## MoGa (R-3m, No. 166)
MACE-MPA-0 (machine-learned potential) results
ΔE_f: 0.05 eV/atom

## Ni13Co2 (C2/m, No. 12)
DFT (r2SCAN) results
ΔE_f: -0.01 eV/atom